Calculated properties

the gas-phase protolysis RuHCl3 + H2 → RuH2Cl2 + HCl / ωB97X-D3(BJ) / interatomic distance R(Ru-H) of the newly created bond in the first product 1.54 Å / Ru–H Mayer bond order in the first product (new bond) 0.95 / partial atomic charge (Hirshfeld) on Ru in product 1 0.44 e / H-Cl distance (new bond, second product) 1.28 Å / Mayer bond order of the second product's new hydrogen–chlorine bond 0.99